| compound | system | method | remark | result |
|---|---|---|---|---|
| a bilayer of GaSe-type Ga2SeTe (Se-Ga-Ga-Te from the bottom) on ZrSe2 in AbC CaaC stacking | sites lettered from the bottom, anions in capitals, strained to a common lattice | rev-vdW-DF2 | not checked against measurements; rough, as the gap is nearly or fully closed | electrostatic potential step (vacuum above minus below) 493.0 mV |
| a bilayer of GaSe-type Ga2SSe (Se-Ga-Ga-S from the bottom) on GaSe in AbbA BaaB stacking | sites lettered from the bottom, anions in capitals, strained to a common lattice | HSE06-D3(BJ) on r2SCAN+rVV10 geometries | not checked against measurements | electrostatic potential step (vacuum above minus below) -214.9 mV |
| a bilayer of GaSe-type GaInTe2 (Te-Ga-In-Te from the bottom) in AbbA BaaB stacking | sites lettered from the bottom, anions in capitals | optB86b-vdW | not checked against measurements | electrostatic potential step (vacuum above minus below) -186.5 mV; interlayer shear mode of rigid layers 11.7 cm-1; interlayer breathing mode of rigid layers 21.6 cm-1 |